Calculated properties

ZrAl<sub>3</sub> (space group I4/mmm, tetragonal), Zr vacancy (V<sub>Zr</sub>), Strukturbericht D0_23 | r²SCAN + transition-state theory with r²SCAN vibrations (remark: this method missed its lab check on diffusion in compounds) | log10 D<sub>defect</sub> (cm²/s) at 300 °C, in-plane (⊥ c): -31.9
the aqueous cleavage of the Ge-Si bond of Ge(SiH3)(OH)2-SiH3 (a cluster model of SiGe) by HF2⁻, 4 further explicit waters, etchant at 1 mol/L, direct path with no adduct | PBE0-D3(BJ)/SMD//B3LYP-D4 (remark: this method missed its lab check) | free energy of the pre-reaction complex with respect to the isolated reactants at 25 °C: 8.6 kJ/mol | Gibbs free energy of the first transition state (Ge-F bond formation and Ge-Si bond cleavage) relative to the separated reactants at 25 °C: 130.1 kJ/mol | G(intermediate) − G(separated reactants) at 25 °C (bond broken, new group on the center): 118.0 kJ/mol | Gibbs free energy of TS2 (2 H transfers) relative to the separated reactants at 25 °C: 126.2 kJ/mol | relative free energy of the product complex (PC) at 25 °C, with the sum of the isolated reactants set to zero: -0.7 kJ/mol
a-SiO<sub>2</sub> surface, OH coverage 4.1 nm⁻², reaction O-H* + O-TaCl4* → (O)2TaCl3* + HCl (later ligand exchange; following O-H* + TaCl5 → O-TaCl4* + HCl; the grafted Ta is bonded to one O and one OH of the surface), surface supercell of 1.45 nm² | r²SCAN+rVV10 (remark: one patch of a glass that a learned potential made; the saddle may be that of another motion) | d(H–Cl) at the TS (bond formed): 1.35 angstrom | transition-state interatomic distance of the O–H bond broken in the reaction: 1.62 angstrom | transition-state interatomic distance of the Ta–Cl bond broken in the reaction: 2.79 angstrom | lower bound on the magnitude of the imaginary frequency at the transition state: 225 cm-1
ZrSi2 (space group Cmcm), (021) surface, outer planes as cut: Si/Si/Zr/Zr at depths of 0.0/0.4/1.0/1.3 Å, axes: 3.7 × 14.8 × 3.7 Å | optB88-vdW//rev-vdW-DF2 (remark: not checked against measurements) | γ<sub>surf</sub>: 1.50 J/m²
polar orthorhombic (Pca21) HfO2 with Gd on 12.5% of the cation sites and compensating vacancies on 3.12% of the O sites, (001) film at +2% biaxial strain, one quasi-random Hf28Gd4O62 cell | r²SCAN+rVV10 (remark: not checked against measurements) | tr(ε^S)/3 (static, relative): 24.3 | low-frequency dielectric constant along the growth direction at constant strain: 27.0 | orientationally averaged ε<sub>∞</sub>: 4.60 | ε<sub>11</sub>^S (static, a = long axis): 20.5 | static dielectric constant along b at fixed strain: 25.5 | ε<sub>c</sub> at fixed strain (static, polar axis): 27.0
amorphous HfO2 with 6.7 OH per nm², reaction C4H7O2* + H* → C3H8 + CO2* at a full inhibitor layer of butanoic acid (bound by nPrCOOH + OH* → C4H7O2* + H2O; 5.0 per nm²), 1.19 nm² cell | transition-state theory on HSE06-D3(BJ)//r²SCAN+rVV10 (remark: r2SCAN+rVV10 missed its lab check on layers' densities and losses; a product that is written as adsorbed lies loose; one patch of a glass that a learned potential made; other bonds change too; the loss may only thin the layer; with estimated vibrations) | common logarithm of the net per-site reaction rate in s⁻¹ at 150 °C, competition from other reactions ignored: -25.8 | common logarithm of the net per-site reaction rate in s⁻¹ at 250 °C, competition from other reactions ignored: -18.3 | common logarithm of the net per-site reaction rate in s⁻¹ at 350 °C, competition from other reactions ignored: -13.2 | common logarithm of the net per-site reaction rate in s⁻¹ at 450 °C, competition from other reactions ignored: -9.5
H-terminated InP(001)-(2×2), reaction H(g) + H* → H2(g) (abstraction by a radical) at a surface P atom, one hydrogen bonded to each dimer, in-plane cell area 1.39 nm² | RPBE//r²SCAN+rVV10 (remark: r2SCAN+rVV10 missed its lab check on barriers; no saddle was found) | maximum uphill energy along the full pathway through desorption, from any state to any later one: 0.00 eV
gas-phase reaction [YBr3]2 → 2 YBr3 | a collision-limit estimate on r²SCAN-D4//PBE0-D3(BJ) (remark: not checked against measurements) | log10 of an upper bound on the high-pressure rate constant in s⁻¹ at 200 °C: -3.2 | log10 of an upper bound on the high-pressure rate constant in s⁻¹ at 300 °C: 0.7 | log10 of an upper bound on the high-pressure rate constant in s⁻¹ at 400 °C: 3.4
amorphous hydrogenated silicon carbonitride (a-SiCN:H) containing 21 at.% hydrogen (Si<sub>46</sub>N<sub>32</sub>C<sub>26</sub>H<sub>28</sub> model), reaction Si-C + HF → Si-F + H-C of one molecule with one Si-C bond, at one typical 1.88 Å bond of the attacked SiC4 unit, leaving-group C attached to 1 H and 3 Si, its other bonds at 92°, 113° and 137° to this one | r²SCAN on r²SCAN+rVV10 geometries (remark: the same calculation in r2SCAN+rVV10 missed its lab check on reaction energies; the glass is a bond-switching model; this glass's gap and easiest reactions may be those of defects) | Δ<sub>r</sub>E relative to the infinitely separated molecule and glass, negative if exoergic: 0.36 eV
isolated Br⁰–Sn⁰ atom pair, lowest electronic state found, unrestricted calculation | scalar-relativistic CCSD(T) (remark: unlike r2SCAN's) | net unpaired electron count at an internuclear distance of 0.7 Å: 1
Si<sub>0.5</sub>Ge<sub>0.5</sub>(100)-2×1 with one H per dimer atom, post-adsorption of 4.9 HF/nm², removal of one surface atom as GeF4(g), cell area 1.23 nm² | r²SCAN+rVV10 (remark: not checked against measurements; a rebuilt layer, which a real surface needn't reach; an upper bound; one random arrangement of the alloy) | energy of removal at the most favourable site found, using surface ligands where any are needed: 5.04 eV
gas-phase reaction CH2CHI → C2H2 + HI | r²SCAN-D4//PBE0-D3(BJ) (remark: not checked against measurements) | ΔH<sub>rxn</sub> at 298 K: 144.2 kJ/mol
amorphous InGaZnO4 with 6.9 OH per nm², etch step *Ga + *OH + HF(g) + NH3(g) → *Ga-F + H2O(g) + NH3(g) (HF turning OH into H2O, with NH3 as the proton's relay, with its F going to Ga), 1.16 nm² cell | rev-vdW-DF2//r²SCAN+rVV10 (remark: not checked against measurements; one patch of a glass that a learned potential made; the surface is metastable, as it has a lower form) | initial-state coadsorption energy E<sub>coads</sub> for both molecules (negative values indicate binding): -1.54 eV | energy of the separated products relative to the separated reactants: -0.36 eV | reaction energy from the separated reactants to the separated products, at the best site found: -0.35 eV
polar o-Hf<sub>0.5</sub>Zr<sub>0.5</sub>O<sub>2</sub> with 12.5% of the cations replaced by Ti, zero stress, single Hf<sub>14</sub>Zr<sub>14</sub>Ti<sub>4</sub>O<sub>64</sub> SQS, single domain, axis 1 ∥ long axis, axis 3 ∥ P (fluorite reference) | r²SCAN+rVV10 (remark: not checked against measurements) | elastic stiffness coefficient c11 (Voigt notation): 297 GPa | elastic stiffness coefficient c22 (Voigt notation): 380 GPa | elastic stiffness coefficient c33 (Voigt notation): 369 GPa | elastic stiffness coefficient c23 (Voigt notation): 110 GPa | elastic stiffness coefficient c13 (Voigt notation): 66 GPa | elastic stiffness coefficient c12 (Voigt notation): 104 GPa
antipolar orthorhombic HfO<sub>2</sub> (space group Pbca) with substitutional tungsten at 6.25% of cation sites and charge-compensating vacancies at 3.12% of cation sites, fully relaxed Hf<sub>29</sub>W<sub>2</sub>O<sub>64</sub> supercell, one special quasi-random structure | r²SCAN+rVV10 (remark: not checked against measurements) | energy above the polar orthorhombic phase (Pca2_1): -12.8 meV per formula unit
w-Al<sub>0.67</sub>Sc<sub>0.33</sub>N with 2.08% As on the anion sublattice, fully relaxed Al<sub>32</sub>Sc<sub>16</sub>N<sub>47</sub>As supercell, one special quasi-random structure | DFT (LDA) (remark: the same calculation in r2SCAN+rVV10 missed its lab check) | k<sub>t</sub>^2: 22.3 %
O vacancy near the amorphous Al<sub>2</sub>O<sub>3</sub>/amorphous SiO<sub>2</sub> interface, 1.2 Å from interface 2 in a-Al<sub>2</sub>O<sub>3</sub>, coordinated by 2 Al | DFT-HSE06 (remark: one site in one model; includes a wider rearrangement of the stack; not converged with the cell's size; a lower structure may be missing; this method missed its lab check; includes rebonding) | offset ΔQ of the potential energy minima in the configuration coordinate diagram, +2/0: 21.7 amu^½ Å
clean (0001) facet of Ru, reaction BuCHCH2 → C6H11* + H* (by C-H scission; BuCHCH2 = 1-hexene), cell footprint 1.01 nm², gas pressure set to 10 Pa | transition-state theory on rev-vdW-DF2//r²SCAN+rVV10 (remark: this method missed its lab check on sticking probabilities) | Arrhenius activation energy for reaction from the adsorbed state (250 °C): 0.16 eV | common logarithm of the forward reaction rate coefficient (per second, from the adsorbed state) at 250 °C: 11.8 | lg(k<sub>rev</sub>/s⁻¹), T = 250 °C: 7.1 | log10 of the reaction probability at 250 °C: 0.0
H-covered Si(001)-2×1 with unrebonded SB steps, reaction GeH2(g) + H* → GeH3* (insertion in a surface bond) at a surface Si atom at a step's edge, 4.73 nm² cell | r²SCAN+rVV10 (remark: not checked against measurements) | E<sub>a</sub> (relative to the adsorbed state): 0.22 eV | ΔE<sub>TS</sub> with reactants at infinite separation as reference: -0.75 eV | activation energy of the reverse reaction: 1.37 eV
gaseous TiCp(NH2), name: amido(cyclopentadienyl)titanium | B2GP-PLYP-D3(BJ)//ωB97X-D3(BJ) (remark: the singlet is spin-contaminated, so the true gap is probably about twice this) | ΔE<sub>elec</sub>(singlet − triplet): 0.35 eV
wurtzite AlN, C interstitial (C<sub>i</sub>), charge 0, spin 1, about Cs symmetry, nucleus: Al with 4 N at 1.92 to 1.96 Å, 2.49 Å from the atom with the most spin | DD-PBE0 on HSE06 geometries (remark: the ground state is unsure) | aluminum-27 nuclear quadrupole coupling eQV_zz/h: 4.73 MHz | local spin population from Voronoi analysis: 0.024 electrons
N interstitial in a metal–insulator–metal stack of amorphous HfO<sub>2</sub> with Ru(0001) electrodes, at interface 1, 1.0 Å away from the last atomic plane of the electrode, 10.5×10¹³ cm⁻² | DFT-HSE06 (remark: one site in one model; run without spin; only its sign was checked against measurements) | change in n-type Schottky barrier height, ΔSBH_n (positive with rising EWF): 0.06 eV
amorphous phase of In-Ga-Zn-O with 2:1:2 cation stoichiometry, Zn atom (neighbours O at 1.94, 1.99 and 2.05 Å; H at 1.59 Å; nearest metal Zn at 3.02 Å; 1.59 Å from the defect) at interstitial H (charge -1; as H on metal; nearest metals Zn at 1.6 Å, Zn at 1.7 Å, Ga at 2.8 Å, Zn at 3.3 Å and Ga at 3.3 Å) | HSE06 on r²SCAN geometries (remark: such values missed their lab check; a learned potential made the glass; usually not the lowest form at this charge) | ⁶⁷Zn quadrupolar coupling constant C_Q: 19.5 MHz | electric-field-gradient (EFG) asymmetry η: 0.67
gas-phase ion-pair formation e⁻ + AsCl2(NEtMe) → AsCl2⁻ + NEtMe⁺ (rearranged) + e⁻ | ωB97M-V//ωB97X-D3(BJ) (remark: not checked against measurements; a ground state's spin is unsure) | minimum energy thermochemically required for the reaction at 0 K: 5.95 eV